According to r2SCAN+rVV10, the bismuth tin sulfide Bi<sub>2</sub>SnS<sub>4</sub> [R-3m] has an average volume per atom of 25.6 Å³/atom.

According to HSE06+D3, SbPoI [P3m1] has a calculated electronic band gap of 0.39 eV.

According to r2SCAN, CuBC<sub>4</sub>N<sub>4</sub> [P-43m] has an average volume per atom of 15.6 Å³/atom.

According to r2SCAN, the ruthenium osmium germanide RuOsGe<sub>3</sub> [P-4c2] has an optical dielectric constant of 21.70.